Calculated properties

Formula	Case	Functional	Remark	Result
gas-phase reaction SiMe2(OMe)2 → SiMe(OMe)2 + Me	-	a collision-limit estimate on r2SCAN-D4//PBE0-D3(BJ)	not checked against measurements	upper limit of log10 k∞ (k∞ in s⁻¹) at 200 °C -22.0; upper limit of log10 k∞ (k∞ in s⁻¹) at 300 °C -14.9; upper limit of log10 k∞ (k∞ in s⁻¹) at 400 °C -9.9
clean tungsten (110) surface	reaction Ta(NMe2)5 → Ta(NMe2)4* + NMe2* (Ta(NMe2)5 = pentakis(dimethylamido)tantalum) at a full inhibitor layer of aniline (bound by aniline → C6H6N* + ½ H2; 2.0 per nm²), 1.48 nm² cell	r2SCAN+rVV10	not checked against measurements; a product has no bond to the surface, and might desorb	reaction energy to the adsorbed products, relative to the separated reactants -0.70 eV
Bi_6 on Si(100)-(2×1) fully terminated by H at one H per dimer atom	lowest flat-lying form	r2SCAN+rVV10	the flat form isn't level	shortest Bi-Bi internuclear distance in the cluster 2.85 Å; shortest adsorbate–H(surface) distance 3.15 Å; q_B(cluster) 0.13 e; Hirshfeld net spin population N↑ − N↓ of the cluster 0.2 μB; energy to detach the cluster from the support with its shape held frozen (positive if bound) 0.84 eV
TaC/AlN/TaC stack in short circuit ((0001)-oriented wurtzite film, Ta-terminated (111) electrodes)	8 cation planes thick, rock-salt TaC strained to fit the film, abrupt single-domain model	RPBE on r2SCAN+rVV10 geometries	the same calculation in HSE06 missed its lab check	conduction-band offset from the electrode Fermi level (P away from the interface) 2.30 eV; electron injection barrier at the electrode to which the polarization points 1.52 eV; φ_Bp at the interface where P points from the electrode into the film 2.01 eV; φ_Bp at the interface where P points from the film into the electrode 2.79 eV